Relaxed structures from a DFT study of interstitial B in Al8SbAs7 (F-43m)

They can include metastable forms and reference structures, such as a clean host or a free molecule. Learned potentials proposed many of the starting structures, and made any amorphous part.

A periodic cell (Al32As28BSb4, charge +1), relaxed in r2SCAN:
65
Lattice="0 11.485 0 -11.485 0 0 0 0 11.485" pbc="T T T"
As -8.599 2.837 0.037
As -2.846 2.854 0.023
As -11.463 5.725 0.028
As -2.863 8.588 0.037
As -5.718 11.472 0.014
Sb -5.722 5.703 0.055
As -8.605 8.581 0.051
Sb -11.481 11.462 0.056
Al -4.291 1.41 1.447
Al -7.143 10.044 1.437
Al -9.993 1.517 1.539
Al -1.414 4.289 1.46
Al -10.048 7.141 1.471
Al -4.185 7.196 1.539
Al -7.24 4.191 1.56
Al -1.508 9.946 1.56
As -8.573 0.026 2.833
As -5.676 8.615 2.834
As -5.725 2.833 2.912
As -0.002 2.894 2.933
As -2.81 5.7 2.935
As -2.865 11.461 2.912
As -8.688 5.717 3.025
As -11.471 8.496 3.032
Al -1.423 1.411 4.318
Al -7.252 1.489 4.283
Al -4.294 4.278 4.318
Al -7.066 7.206 4.258
Al -4.21 9.934 4.283
Al -9.977 10.12 4.259
Al -10.269 4.28 4.561
Al -1.428 6.911 4.569
Al -10.184 7.013 4.892
As -8.545 8.639 5.623
As -2.857 2.847 5.727
As -5.727 5.734 5.729
B -0.043 5.656 5.694
As -11.45 11.459 5.725
As -8.656 2.868 5.78
As -2.834 8.531 5.783
Sb -5.759 11.427 5.763
Al -1.336 4.362 6.978
Al -7.118 4.248 7.138
Al -1.452 10.07 7.136
Al -10.056 1.396 7.208
Al -4.232 1.465 7.249
Al -4.307 7.131 7.21
Al -7.244 9.944 7.321
Sb -10.877 6.312 7.83
As -5.722 2.846 8.622
As -11.483 2.882 8.56
As -2.815 5.705 8.556
As -5.717 8.577 8.647
As -8.612 11.471 8.647
As -2.855 11.46 8.625
As -8.479 5.6 8.698
As -0.103 8.709 8.697
Al -1.478 1.491 9.982
Al -4.207 4.224 9.98
Al -7.205 7.237 10.045
Al -9.95 9.98 10.045
Al -7.147 1.415 10.075
Al -10.049 4.235 10.094
Al -1.466 7.138 10.094
Al -4.289 10.04 10.079

A periodic cell (Al32As28BSb4, charge +3), relaxed in HSE06:
65
Lattice="0 11.485 0 -11.485 0 0 0 0 11.485" pbc="T T T"
B -11.395 11.431 0.014
Al -10.322 1.468 1.212
Al -10.084 10.226 1.218
Sb -1.51 10.261 1.183
Al -4.37 1.497 1.33
Al -10.074 7.088 1.322
Al -7.333 4.242 1.447
Al -1.491 4.287 1.385
Al -7.113 10.049 1.394
Al -4.32 7.204 1.526
As -8.684 0.039 2.776
As -5.774 2.904 2.795
As -0.072 2.851 2.803
As -2.913 5.711 2.832
As -8.68 5.757 2.837
As -0.029 8.665 2.78
As -3.009 0.077 2.895
As -5.817 8.585 2.861
Al -10.038 4.217 4.182
Al -4.319 9.918 4.241
Al -1.455 1.476 4.308
Al -7.206 1.583 4.252
Al -4.363 4.304 4.3
Al -7.244 7.15 4.295
Al -1.609 7.157 4.285
Al -10.074 10.122 4.356
Sb -5.76 0.007 5.729
As -0.061 0.021 5.726
As -8.664 2.877 5.707
As -2.924 2.863 5.715
As -5.796 5.738 5.707
Sb -0.014 5.715 5.728
As -8.679 8.608 5.688
As -2.91 8.611 5.732
Al -7.203 4.3 7.142
Al -4.363 7.145 7.139
Al -10.092 1.452 7.152
Al -1.541 4.2 7.243
Al -10.037 7.261 7.226
Al -7.332 9.998 7.201
Al -1.492 10.06 7.158
Al -4.23 1.485 7.274
As -5.775 8.648 8.54
As -8.704 0.008 8.607
As -0.037 2.808 8.637
As -5.784 2.858 8.586
As -8.663 5.736 8.566
As -2.923 5.73 8.58
As -0.071 8.641 8.592
As -2.788 0.024 8.676
Al -7.206 7.191 9.862
Al -4.371 10.115 9.946
Al -7.245 1.444 9.999
Al -4.229 4.169 9.959
Al -10.091 4.292 9.992
Al -1.454 7.136 9.969
Al -10.322 10.232 9.976
Al -1.189 1.238 10.206
As -5.785 0.024 11.421
As -8.703 2.837 11.436
As -2.787 2.769 11.421
Sb -5.759 5.712 11.438
As -0.06 5.717 11.423
As -3.009 8.55 11.367
As -8.685 8.669 11.405

A periodic cell (Al32As28BSb4, charge +2, net moment 1 μB), relaxed in HSE06:
65
Lattice="0 11.485 0 -11.485 0 0 0 0 11.485" pbc="T T T"
Sb -1.805 10.627 0.818
Al -10.298 1.456 1.201
Al -10.387 10.187 1.26
Al -4.373 1.486 1.359
Al -7.289 4.217 1.447
Al -1.485 4.295 1.383
Al -10.035 7.071 1.447
Al -7.186 10.053 1.395
Al -4.32 7.209 1.531
As -0.055 2.848 2.794
As -5.774 2.884 2.82
As -2.908 5.714 2.835
As -11.418 8.602 2.84
As -5.829 8.595 2.85
As -8.742 11.476 2.775
As -3.005 0.096 2.923
As -8.611 5.692 2.861
Al -7.27 1.544 4.217
Al -10.033 4.213 4.198
Al -1.583 7.231 4.214
Al -4.319 9.913 4.234
Al -1.409 1.453 4.312
Al -4.344 4.292 4.303
Al -7.214 7.134 4.309
Al -10.036 9.995 4.374
Sb -5.77 0.014 5.705
As -8.662 2.867 5.72
As -2.891 2.851 5.709
As -5.768 5.723 5.722
Sb -0.028 5.751 5.696
As -2.909 8.609 5.731
As -0.013 11.462 5.715
As -8.609 8.583 5.751
Al -7.195 4.293 7.149
Al -1.485 10.063 7.147
Al -10.087 1.435 7.153
Al -4.232 1.484 7.25
Al -1.519 4.22 7.221
Al -4.344 7.141 7.153
Al -10.029 7.246 7.232
Al -7.289 9.997 7.228
As -8.684 0.009 8.612
As -0.025 2.829 8.616
As -5.771 2.854 8.592
As -8.661 5.721 8.577
As -2.889 5.735 8.59
As -5.774 8.624 8.561
As -0.056 8.649 8.593
As -2.811 0.015 8.654
Al -7.272 7.228 9.9
Al -7.22 1.429 10.013
Al -4.229 4.194 9.959
Al -10.088 4.292 10.012
Al -1.409 7.132 9.99
Al -4.37 10.085 9.957
Al -10.298 10.239 9.989
Al -1.228 1.285 10.16
As -3.005 8.52 11.35
B -11.376 0.025 11.417
As -5.779 -0.001 11.443
As -8.681 2.833 11.434
As -2.812 2.788 11.432
Sb -5.771 5.737 11.426
As -0.015 5.73 11.47
As -8.74 8.674 11.454

A periodic cell (Al32As28BSb4, charge +1), relaxed in HSE06:
65
Lattice="0 11.485 0 -11.485 0 0 0 0 11.485" pbc="T T T"
Sb -2.052 10.856 0.587
Al -10.307 1.426 1.181
Al -10.621 10.178 1.279
Al -4.339 1.46 1.393
Al -1.479 4.302 1.382
Al -7.213 10.058 1.388
Al -7.275 4.195 1.45
Al -9.992 7.061 1.463
Al -4.311 7.213 1.504
As -0.045 2.844 2.788
As -5.774 2.865 2.832
As -2.912 5.715 2.832
As -5.812 8.611 2.833
As -8.765 11.467 2.761
As -2.947 0.079 2.949
As -8.578 5.673 2.874
As -11.348 8.54 2.905
Al -7.302 1.517 4.199
Al -10.029 4.21 4.199
Al -1.587 7.241 4.204
Al -4.31 9.941 4.229
Al -1.394 1.446 4.318
Al -4.339 4.285 4.298
Al -7.182 7.139 4.303
Al -9.991 9.977 4.386
Sb -5.793 0.012 5.704
As -8.657 2.864 5.723
As -2.88 2.854 5.709
As -5.755 5.719 5.728
Sb -0.026 5.758 5.686
As -2.913 8.614 5.728
As -11.474 11.449 5.713
As -8.574 8.568 5.772
Al -1.48 10.062 7.142
Al -10.075 1.424 7.155
Al -4.239 1.478 7.229
Al -1.511 4.227 7.215
Al -7.189 4.289 7.152
Al -4.335 7.146 7.16
Al -10.028 7.246 7.235
Al -7.276 9.994 7.252
As -8.68 0.004 8.626
As -2.822 0.012 8.63
As -5.764 2.849 8.595
As -0.007 2.843 8.602
As -8.655 5.719 8.577
As -2.878 5.732 8.591
As -5.774 8.61 8.577
As -0.045 8.658 8.6
Al -7.304 7.246 9.927
Al -7.206 1.414 10.027
Al -4.238 4.212 9.966
Al -10.073 4.29 10.021
Al -1.395 7.128 9.997
Al -4.339 10.05 9.982
Al -10.304 10.258 10.024
Al -1.239 1.317 10.127
B -11.42 0.033 11.411
As -8.676 2.818 11.439
As -2.821 2.812 11.434
Sb -5.793 5.74 11.429
As -2.95 8.495 11.365
As -11.476 5.731 11.479
As -8.761 8.684 11.463
As -5.76 11.473 11.455

A periodic cell (Al32As28BSb4, net moment 1 μB), relaxed in HSE06:
65
Lattice="0 11.485 0 -11.485 0 0 0 0 11.485" pbc="T T T"
As -8.64 2.876 0.002
Sb -5.722 5.776 0.028
As -8.632 8.619 0.019
As -2.888 8.63 -0.001
Sb -0.118 11.366 0.158
Al -4.396 1.585 1.356
Al -1.421 4.223 1.366
Al -10.106 7.174 1.437
Al -7.182 10.065 1.422
Al -10.015 1.453 1.477
Al -7.289 4.301 1.48
Al -4.194 7.265 1.551
Al -1.771 9.949 1.752
As -2.943 0.322 2.832
As -2.937 5.529 2.78
As -11.443 2.896 2.86
As -5.836 2.904 2.86
As -8.63 5.814 2.88
As -5.745 8.644 2.851
As -8.613 11.475 2.875
As -11.483 8.63 3.026
B -2.175 8.766 3.601
Al -4.071 10.007 4.025
Al -9.943 4.252 4.244
Al -1.496 6.858 4.168
Al -7.216 1.448 4.272
Al -1.425 1.537 4.32
Al -4.359 4.234 4.317
Al -7.164 7.226 4.306
Al -10.009 10.096 4.389
As -11.476 0.073 5.736
As -5.736 5.757 5.706
As -2.708 8.702 5.701
Sb -5.645 11.409 5.674
As -8.581 2.872 5.751
As -2.877 2.896 5.786
Sb -11.416 5.699 5.828
As -8.575 8.645 5.773
Al -4.29 7.191 7.099
Al -10.041 1.47 7.193
Al -4.265 1.472 7.231
Al -7.163 4.329 7.171
Al -7.196 10.045 7.245
Al -1.346 10.127 7.219
Al -1.508 4.243 7.301
Al -9.954 7.29 7.274
As -8.622 0.025 8.627
As -5.751 2.882 8.601
As -8.605 5.743 8.623
As -2.867 5.82 8.596
As -5.706 8.623 8.585
As -11.455 8.655 8.645
As -2.869 11.48 8.618
As -0.002 2.855 8.658
Al -4.268 4.306 9.947
Al -1.469 1.422 10.036
Al -7.191 1.458 10.05
Al -7.22 7.245 9.996
Al -10.058 4.319 10.06
Al -1.434 7.227 10.059
Al -10.013 10.051 10.062
Al -4.313 10.059 10.055
As -2.881 2.891 11.386
As -5.754 0.024 11.469
As -0.029 5.754 11.475

A periodic cell (Al32As28BSb4, charge -1), relaxed in HSE06 with forces of up to 0.12 eV/Å left:
65
Lattice="0 11.485 0 -11.485 0 0 0 0 11.485" pbc="T T T"
As -5.777 0.029 0.017
Sb -5.715 5.685 0.003
As -8.654 8.717 0.444
Al -10.069 1.471 1.349
Al -4.301 1.439 1.435
Al -1.423 4.317 1.416
Al -1.463 10.085 1.353
Al -7.25 4.186 1.476
Al -4.208 7.245 1.451
Al -10.133 7.159 1.582
Al -7.133 10.173 1.619
As -0.005 2.856 2.825
As -0.146 8.649 2.841
As -2.86 11.483 2.843
As -8.647 0.162 2.87
As -5.748 2.842 2.889
As -8.626 5.665 2.86
As -2.862 5.744 2.859
As -5.656 8.629 2.866
Al -10.15 10.139 4.131
Al -7.171 7.169 4.178
Al -1.446 1.442 4.282
Al -7.218 1.48 4.339
Al -10.009 4.202 4.262
Al -4.307 4.306 4.281
Al -1.515 7.231 4.292
Al -4.226 10.021 4.293
As -8.708 8.643 5.364
As -0.013 0.017 5.724
As -2.892 2.858 5.723
As -5.742 5.777 5.675
As -8.616 2.871 5.793
Sb -11.43 5.772 5.753
As -2.871 8.62 5.8
Sb -5.847 11.332 5.837
Al -7.133 4.338 7.123
Al -9.839 7.401 7.131
Al -10.075 1.426 7.204
Al -4.283 1.425 7.194
Al -1.466 4.24 7.196
Al -4.328 7.149 7.175
Al -7.51 9.703 7.215
Al -1.425 10.078 7.202
As -8.495 5.862 8.529
As -11.461 2.911 8.637
As -5.733 2.87 8.566
As -2.852 5.731 8.58
B -8.042 8.052 8.599
As -5.787 8.522 8.649
As -11.459 8.598 8.557
As -8.599 11.479 8.571
As -2.893 11.483 8.643
Al -9.486 9.499 9.739
Al -4.219 4.22 9.945
Al -7.179 1.425 9.993
Al -1.411 1.428 10.049
Al -10.007 4.419 10.029
Al -1.41 7.186 9.996
Al -4.376 10.048 10.079
Al -7.316 7.409 10.431
Sb -11.274 11.289 11.251
As -8.619 2.879 11.401
As -2.858 8.627 11.417
As -2.849 2.86 11.477
As -11.473 5.79 11.484

A periodic cell (Al32As28BSb4, charge -3), relaxed in HSE06 with forces of up to 0.19 eV/Å left:
65
Lattice="0 11.485 0 -11.485 0 0 0 0 11.485" pbc="T T T"
Sb -11.466 0.007 0.021
As -2.852 2.857 0.038
As -2.868 8.594 0.01
As -5.71 11.458 0.003
Sb -5.753 5.741 0.056
Al -10.225 7.344 1.248
Al -4.282 1.388 1.472
Al -9.975 1.519 1.519
Al -1.4 4.297 1.498
Al -1.492 9.995 1.501
Al -7.142 10.057 1.479
Al -7.224 4.251 1.604
Al -4.231 7.214 1.553
As -9.411 5.319 2.081
As -8.586 0.005 2.894
As -5.658 2.837 2.896
As -2.892 5.692 2.938
As -5.692 8.645 2.927
As -0.01 8.65 2.903
As -2.843 11.463 2.892
As -0.012 2.81 2.966
As -7.63 5.361 3.864
Al -1.452 1.4 4.349
Al -7.203 1.516 4.287
Al -9.872 4.247 4.268
Al -1.499 7.214 4.268
Al -4.189 9.988 4.29
Al -10.008 10.056 4.338
Al -4.515 4.496 4.538
Al -6.685 7.291 4.791
As -2.882 2.893 5.732
Sb -11.424 5.743 5.729
As -8.586 2.823 5.839
B -5.633 5.723 5.839
As -2.893 8.547 5.803
As -8.559 8.634 5.78
As -11.477 11.457 5.776
Sb -5.706 11.48 5.778
Al -6.945 4.507 6.969
Al -4.461 6.917 7.042
Al -10.014 1.392 7.205
Al -1.461 4.235 7.229
Al -1.436 10.008 7.178
Al -4.219 1.518 7.266
Al -9.939 7.22 7.256
Al -7.204 9.985 7.287
As -11.441 2.861 8.633
As -5.742 2.9 8.6
As -8.548 5.706 8.594
As -2.896 5.72 8.582
As -11.477 8.598 8.626
As -5.688 8.555 8.595
As -8.585 11.468 8.641
As -2.853 11.461 8.631
Al -7.135 1.409 10.034
Al -1.477 1.495 10.005
Al -4.248 4.238 10.022
Al -1.509 7.145 9.986
Al -7.218 7.222 9.991
Al -9.985 10.005 9.991
Al -9.988 4.309 10.088
Al -4.308 10.01 10.051
As -0.1 5.735 11.388
As -8.527 2.82 11.48
As -8.577 8.665 11.469

A periodic cell (Al32As28BSb4, charge -2, net moment 1 μB), relaxed in HSE06 with forces of up to 0.14 eV/Å left:
65
Lattice="0 11.485 0 -11.485 0 0 0 0 11.485" pbc="T T T"
B -0.086 11.44 0.016
Sb -2.246 10.542 0.376
Al -10.328 1.214 1.245
Al -4.249 1.392 1.361
Al -1.421 4.3 1.391
Al -9.996 7.163 1.384
Al -4.265 7.192 1.418
Al -7.184 10.065 1.379
Al -7.3 4.148 1.454
Al -0.5 10.824 2.226
As -8.653 0.014 2.758
As -5.718 2.847 2.798
As -11.457 2.864 2.79
As -8.575 5.735 2.828
As -2.854 5.752 2.813
As -5.686 8.651 2.793
As -11.363 8.542 2.887
As -2.85 0.252 3.078
Al -7.25 1.479 4.16
Al -9.977 4.242 4.195
Al -4.304 4.305 4.244
Al -7.124 7.184 4.246
Al -1.476 7.238 4.217
Al -4.206 10.021 4.226
Al -9.993 10.049 4.277
Al -1.321 1.547 4.397
As -8.61 2.849 5.708
As -2.866 2.93 5.731
Sb -11.481 5.72 5.736
As -5.734 5.728 5.686
As -8.576 8.595 5.698
As -2.848 8.616 5.718
As -11.413 11.483 5.741
Sb -5.784 11.472 5.713
Al -7.165 4.29 7.132
Al -4.314 7.161 7.122
Al -10.025 1.416 7.21
Al -4.229 1.488 7.18
Al -9.983 7.262 7.221
Al -7.333 10.008 7.239
Al -1.418 10.075 7.151
Al -1.481 4.192 7.252
As -2.887 5.689 8.536
As -5.822 8.586 8.496
As -2.81 0.046 8.569
As -5.757 2.835 8.581
As -0.002 2.799 8.643
As -8.618 5.716 8.57
As -11.447 8.687 8.619
As -8.722 11.434 8.705
Al -4.37 10.054 9.837
Al -1.33 7.051 9.856
Al -7.221 1.398 10.025
Al -4.227 4.189 9.964
Al -10.041 4.258 10.015
Al -7.285 7.25 9.958
Al -1.225 1.245 10.217
Al -10.322 10.224 10.297
As -3.083 8.25 11.001
As -2.791 2.818 11.432
As -11.448 5.727 11.44
Sb -5.804 5.675 11.435
As -8.667 8.675 11.431
As -5.732 11.459 11.407
As -8.722 2.748 11.471

A periodic cell (Al32As28BSb4, charge +3), relaxed in DD-RSH-CAM:
65
Lattice="0 11.485 0 -11.485 0 0 0 0 11.485" pbc="T T T"
B -11.392 11.433 0.011
Al -10.321 1.468 1.213
Al -10.081 10.229 1.214
Sb -1.506 10.263 1.182
Al -4.372 1.499 1.334
Al -10.072 7.087 1.323
Al -7.334 4.244 1.442
Al -1.494 4.29 1.387
Al -7.111 10.049 1.394
Al -4.327 7.2 1.52
As -8.682 0.037 2.777
As -5.778 2.91 2.796
As -0.072 2.852 2.803
As -2.914 5.717 2.833
As -8.678 5.754 2.839
As -0.026 8.662 2.782
As -3.011 0.077 2.898
As -5.816 8.582 2.862
Al -10.04 4.219 4.184
Al -4.327 9.924 4.244
Al -1.457 1.477 4.31
Al -7.201 1.577 4.252
Al -4.363 4.306 4.299
Al -7.243 7.148 4.296
Al -1.603 7.154 4.289
Al -10.072 10.12 4.357
Sb -5.762 0.009 5.736
As -0.062 0.02 5.725
As -8.659 2.878 5.702
As -2.925 2.866 5.717
As -5.795 5.737 5.707
Sb -0.014 5.712 5.731
As -8.678 8.605 5.69
As -2.914 8.611 5.727
Al -10.091 1.453 7.145
Al -7.204 4.302 7.142
Al -4.363 7.144 7.138
Al -1.537 4.199 7.245
Al -10.04 7.259 7.225
Al -7.334 10.002 7.2
Al -1.494 10.057 7.154
Al -4.23 1.483 7.275
As -5.778 8.648 8.534
As -8.705 0.014 8.605
As -0.032 2.806 8.638
As -5.785 2.859 8.585
As -8.659 5.742 8.566
As -2.925 5.727 8.579
As -0.072 8.641 8.592
As -2.788 0.021 8.676
Al -7.201 7.192 9.866
Al -4.372 10.11 9.946
Al -7.242 1.443 10.001
Al -4.23 4.169 9.961
Al -10.091 4.299 9.991
Al -1.457 7.134 9.967
Al -10.32 10.231 9.976
Al -1.189 1.238 10.206
As -5.781 0.023 11.421
As -8.706 2.838 11.431
As -2.787 2.767 11.423
Sb -5.762 5.708 11.435
As -0.062 5.719 11.425
As -3.011 8.546 11.368
As -8.682 8.668 11.406

A periodic cell (Al32As28BSb4, charge +2, net moment 1 μB), relaxed in DD-RSH-CAM:
65
Lattice="0 11.485 0 -11.485 0 0 0 0 11.485" pbc="T T T"
Sb -1.796 10.622 0.822
Al -10.297 1.456 1.204
Al -10.383 10.189 1.257
Al -4.372 1.488 1.362
Al -7.292 4.221 1.445
Al -1.488 4.3 1.388
Al -10.037 7.068 1.444
Al -7.181 10.053 1.392
Al -4.329 7.205 1.526
As -0.056 2.85 2.795
As -5.78 2.886 2.82
As -2.913 5.721 2.838
As -11.414 8.604 2.84
As -8.739 11.472 2.774
As -3.009 0.094 2.927
As -8.609 5.696 2.864
As -5.829 8.592 2.852
Al -7.269 1.538 4.216
Al -10.032 4.215 4.197
Al -1.576 7.228 4.216
Al -4.329 9.918 4.239
Al -1.414 1.456 4.313
Al -4.344 4.289 4.3
Al -7.207 7.129 4.315
Al -10.037 9.999 4.377
Sb -5.774 0.019 5.71
As -8.659 2.868 5.715
As -2.892 2.856 5.714
As -5.761 5.717 5.727
Sb -0.025 5.75 5.694
As -8.608 8.58 5.748
As -2.913 8.607 5.723
As -0.019 11.465 5.717
Al -10.084 1.435 7.149
Al -7.199 4.295 7.149
Al -1.488 10.057 7.144
Al -4.232 1.481 7.25
Al -1.513 4.222 7.221
Al -4.344 7.144 7.154
Al -10.032 7.246 7.228
Al -7.292 9.999 7.224
As -8.681 0.012 8.612
As -0.021 2.827 8.617
As -5.769 2.857 8.586
As -8.659 5.729 8.576
As -2.892 5.73 8.588
As -5.78 8.624 8.558
As -0.056 8.649 8.594
As -2.809 0.011 8.655
Al -7.269 7.228 9.906
Al -7.215 1.431 10.013
Al -4.232 4.193 9.962
Al -10.084 4.295 10.01
Al -1.413 7.13 9.987
Al -4.372 10.082 9.956
Al -10.296 10.238 9.99
Al -1.228 1.283 10.161
B -11.373 0.028 11.416
As -5.773 0.001 11.443
As -8.681 2.831 11.432
As -2.809 2.79 11.434
Sb -5.774 5.733 11.425
As -3.009 8.517 11.35
As -0.019 5.727 11.464
As -8.739 8.671 11.457

A periodic cell (Al32As28BSb4, charge +1), relaxed in DD-RSH-CAM:
65
Lattice="0 11.485 0 -11.485 0 0 0 0 11.485" pbc="T T T"
Sb -2.047 10.852 0.591
Al -10.308 1.424 1.184
Al -10.62 10.178 1.276
Al -4.338 1.459 1.392
Al -7.276 4.196 1.448
Al -1.481 4.309 1.39
Al -7.207 10.056 1.387
Al -9.995 7.057 1.459
Al -4.317 7.212 1.501
As -0.043 2.848 2.789
As -5.776 2.864 2.829
As -2.919 5.723 2.837
As -5.816 8.604 2.84
As -8.762 11.462 2.76
As -8.576 5.676 2.873
As -11.343 8.54 2.904
As -2.951 0.081 2.953
Al -7.299 1.512 4.198
Al -10.029 4.217 4.2
Al -1.582 7.241 4.203
Al -4.318 9.942 4.231
Al -1.394 1.449 4.318
Al -4.338 4.279 4.296
Al -7.18 7.131 4.312
Al -9.996 9.983 4.389
Sb -5.794 0.013 5.707
As -8.654 2.866 5.716
As -2.878 2.855 5.715
As -5.746 5.712 5.731
Sb -0.029 5.759 5.685
As -2.919 8.608 5.722
As -11.477 11.456 5.721
As -8.575 8.571 5.769
Al -1.481 10.054 7.136
Al -10.069 1.428 7.155
Al -4.24 1.476 7.229
Al -1.506 4.228 7.216
Al -7.194 4.293 7.151
Al -4.339 7.147 7.164
Al -10.029 7.244 7.228
Al -7.276 9.996 7.249
As -8.679 0.004 8.628
As -2.819 0.007 8.626
As -0.007 2.838 8.605
As -5.763 2.855 8.589
As -8.654 5.728 8.578
As -2.879 5.729 8.588
As -5.775 8.614 8.579
As -0.043 8.655 8.598
Al -7.299 7.246 9.933
Al -7.204 1.42 10.023
Al -4.24 4.215 9.967
Al -10.069 4.289 10.015
Al -1.393 7.124 9.994
Al -4.339 10.052 9.985
Al -10.305 10.256 10.025
Al -1.244 1.316 10.129
B -11.419 0.035 11.409
As -8.678 2.817 11.439
As -2.819 2.819 11.438
Sb -5.793 5.737 11.43
As -2.95 8.49 11.363
As -11.477 5.723 11.473
As -8.76 8.684 11.465
As -5.762 11.477 11.452

A periodic cell (Al32As28BSb4, net moment 1 μB), relaxed in DD-RSH-CAM:
65
Lattice="0 11.485 0 -11.485 0 0 0 0 11.485" pbc="T T T"
As -8.641 2.874 0.004
Sb -5.72 5.773 0.029
As -8.628 8.624 0.017
As -2.886 8.63 0.001
Sb -0.116 11.368 0.158
Al -4.4 1.581 1.353
Al -1.422 4.225 1.363
Al -10.102 7.178 1.437
Al -7.179 10.062 1.428
Al -10.021 1.457 1.482
Al -7.288 4.302 1.48
Al -4.192 7.259 1.55
Al -1.768 9.953 1.75
As -2.943 0.323 2.834
As -2.935 5.527 2.783
As -11.449 2.902 2.864
As -5.836 2.902 2.859
As -8.632 5.811 2.88
As -5.738 8.639 2.854
As -8.616 11.477 2.873
As 0 8.629 3.022
B -2.177 8.765 3.597
Al -4.073 10.01 4.029
Al -9.945 4.253 4.249
Al -1.495 6.857 4.171
Al -7.214 1.445 4.271
Al -1.423 1.533 4.325
Al -4.364 4.237 4.317
Al -7.165 7.225 4.305
Al -10.009 10.092 4.386
As -11.471 0.07 5.739
As -8.578 2.87 5.749
As -5.736 5.762 5.708
As -2.71 8.7 5.699
Sb -5.643 11.414 5.676
As -2.877 2.899 5.782
Sb -11.421 5.697 5.827
As -8.576 8.645 5.775
Al -4.289 7.196 7.102
Al -10.039 1.471 7.194
Al -4.261 1.473 7.229
Al -7.163 4.331 7.17
Al -7.197 10.048 7.242
Al -1.35 10.126 7.216
Al -1.505 4.241 7.299
Al -9.959 7.287 7.27
As -8.622 0.025 8.63
As -5.747 2.884 8.596
As -8.605 5.747 8.621
As -2.864 5.817 8.592
As -5.711 8.626 8.588
As -11.458 8.652 8.641
As -2.869 11.479 8.618
As -0.001 2.854 8.662
Al -4.267 4.308 9.947
Al -1.47 1.421 10.037
Al -7.189 1.463 10.048
Al -7.217 7.241 10
Al -10.056 4.321 10.061
Al -1.435 7.226 10.059
Al -10.016 10.049 10.059
Al -4.313 10.058 10.055
As -2.883 2.889 11.386
As -5.76 0.021 11.466
As -0.026 5.756 11.476

A periodic cell (Al32As28BSb4, charge -1), relaxed in DD-RSH-CAM:
65
Lattice="0 11.485 0 -11.485 0 0 0 0 11.485" pbc="T T T"
As -5.771 0.026 0.011
Sb -5.716 5.687 0.003
As -8.651 8.713 0.448
Al -4.307 1.443 1.435
Al -10.056 1.474 1.351
Al -1.423 4.322 1.416
Al -1.468 10.072 1.358
Al -7.244 4.188 1.479
Al -4.212 7.243 1.454
Al -10.138 7.157 1.581
Al -7.133 10.179 1.616
As -2.862 0.001 2.836
As -0.005 2.853 2.819
As -0.145 8.646 2.85
As -8.645 0.16 2.881
As -5.747 2.845 2.898
As -8.624 5.669 2.856
As -2.861 5.746 2.861
As -5.663 8.631 2.863
Al -10.154 10.14 4.141
Al -7.166 7.164 4.179
Al -1.448 1.442 4.279
Al -7.218 1.483 4.346
Al -10.008 4.203 4.254
Al -4.305 4.31 4.285
Al -1.518 7.23 4.298
Al -4.223 10.016 4.286
As -8.705 8.64 5.361
As -0.02 0.024 5.732
As -2.892 2.856 5.724
Sb -11.428 5.769 5.747
As -5.741 5.774 5.681
As -8.62 2.875 5.792
As -2.872 8.623 5.802
Sb -5.843 11.325 5.83
Al -7.135 4.336 7.125
Al -9.84 7.397 7.125
Al -10.069 1.425 7.206
Al -4.29 1.427 7.191
Al -1.473 4.249 7.192
Al -4.327 7.149 7.176
Al -7.506 9.703 7.21
Al -1.423 10.073 7.206
As -8.495 5.864 8.527
As -2.894 0.001 8.634
As -11.467 2.914 8.623
As -5.734 2.871 8.57
As -2.855 5.733 8.586
B -8.043 8.052 8.598
As -5.788 8.519 8.645
As -11.453 8.592 8.559
As -8.592 11.475 8.572
Al -9.486 9.5 9.744
Al -4.219 4.219 9.95
Al -7.179 1.427 9.997
Al -1.415 1.433 10.041
Al -10.006 4.416 10.018
Al -1.411 7.187 9.998
Al -4.374 10.044 10.07
Al -7.315 7.408 10.431
Sb -11.283 11.295 11.262
As -8.615 2.889 11.401
As -2.866 8.622 11.417
As -2.845 2.859 11.482
As -11.47 5.786 11.477

A periodic cell (Al32As28BSb4, charge -3), relaxed in DD-RSH-CAM with forces of up to 0.16 eV/Å left:
65
Lattice="0 11.485 0 -11.485 0 0 0 0 11.485" pbc="T T T"
Sb -11.466 0.007 0.021
As -2.853 2.857 0.04
As -2.867 8.594 0.008
As -5.711 11.456 0.001
Sb -5.753 5.74 0.057
Al -10.225 7.343 1.248
Al -4.286 1.388 1.47
Al -9.973 1.521 1.519
Al -1.4 4.294 1.5
Al -1.495 9.995 1.502
Al -7.143 10.057 1.477
Al -7.224 4.251 1.609
Al -4.23 7.216 1.552
As -9.399 5.327 2.094
As -8.588 0.003 2.893
As -5.659 2.837 2.897
As -2.894 5.689 2.935
As -5.691 8.648 2.924
As -0.011 8.65 2.902
As -2.843 11.467 2.891
As -0.008 2.812 2.966
As -7.616 5.365 3.879
Al -1.449 1.402 4.348
Al -7.206 1.513 4.285
Al -9.865 4.247 4.27
Al -1.501 7.212 4.265
Al -4.186 9.989 4.287
Al -10.01 10.055 4.337
Al -4.511 4.491 4.534
Al -6.684 7.306 4.791
As -2.882 2.893 5.731
Sb -11.423 5.743 5.729
As -8.585 2.82 5.84
B -5.639 5.718 5.834
As -2.894 8.544 5.8
As -8.56 8.637 5.782
As -11.48 11.454 5.775
Sb -5.706 11.48 5.777
Al -6.95 4.501 6.974
Al -4.463 6.917 7.039
Al -10.017 1.39 7.203
Al -1.463 4.234 7.231
Al -1.439 10.005 7.178
Al -4.218 1.52 7.267
Al -9.939 7.22 7.258
Al -7.205 9.987 7.291
As -11.44 2.861 8.631
As -5.743 2.901 8.6
As -8.55 5.703 8.593
As -2.897 5.722 8.58
As -11.477 8.598 8.626
As -5.69 8.552 8.593
As -8.586 11.472 8.641
As -2.852 11.461 8.632
Al -7.136 1.411 10.036
Al -1.479 1.498 10.005
Al -4.246 4.237 10.02
Al -1.507 7.143 9.987
Al -7.221 7.221 9.989
Al -9.984 10.005 9.989
Al -4.308 10.008 10.048
Al -9.989 4.307 10.087
As -0.098 5.732 11.392
As -8.527 2.824 11.481
As -8.578 8.664 11.468
